Simulation summary

| Compound | Symmetry | Method | Length of lattice vector a [Å] | b lattice parameter [Å] | c lattice constant [Å] | Mass density [g/cc] | ⟨dNN⟩ [Å] |
|---|---|---|---|---|---|---|---|
| ZrAuF₆ | No. 2 | r²SCAN+D3(BJ) | 4.941 | 5.178 | 5.774 | 5.528 | 2.025 |